| formula | functional | remark | calculated gap without tail states [eV] |
|---|---|---|---|
| melt-quenched amorphous As–Te (52 at.% As and 48 at.% Te) | HSE06 | a learned potential made the glass | 1.388 |
| amorphous As36Ge13Te51 | HSE06 | a learned potential made the glass | 1.383 |
| melt-quenched amorphous Ge–Si–Te–S (38 at.% Ge, 16 at.% Si, 16.6 at.% Te and 29.4 at.% S) | HSE06 | a learned potential made the glass | 1.649 |
| melt-quenched amorphous As–Te (39 at.% As and 61 at.% Te) | HSE06 | a learned potential made the glass | 1.262 |
| melt-quenched amorphous Ge–As–Te (7 at.% Ge, 29 at.% As and 64 at.% Te) | HSE06 | a learned potential made the glass | 1.358 |
| melt-quenched amorphous Si–As–Te–S (13 at.% Si, 17 at.% As, 21 at.% Te and 49 at.% S) | HSE06 | a learned potential made the glass | 2.136 |
| melt-quenched amorphous As–Sb–Se (35 at.% As, 14 at.% Sb and 51 at.% Se) | HSE06 | a learned potential made the glass | 2.010 |
| melt-quenched amorphous Si–As–Te–Se (11 at.% Si, 34 at.% As, 19.8 at.% Te and 35.2 at.% Se) | r2SCAN+D3 | a learned potential made the glass | 1.550 |
| melt-quenched amorphous Ge–Sb–S (35 at.% Ge, 12 at.% Sb and 53 at.% S) | r2SCAN+D3 | a learned potential made the glass | 1.690 |
| melt-quenched amorphous Ge–Si–Sb–Se (19 at.% Ge, 9 at.% Si, 13 at.% Sb and 59 at.% Se) | HSE06 | a learned potential made the glass | 2.220 |
| melt-quenched amorphous Ge–Si–Sb–Te–Se (24 at.% Ge, 14 at.% Si, 17 at.% Sb, 22.5 at.% Te and 22.5 at.% Se) | HSE06 | a learned potential made the glass | 1.527 |
| amorphous Ge14As10S46.4Te29.6 | HSE06 | a learned potential made the glass | 1.972 |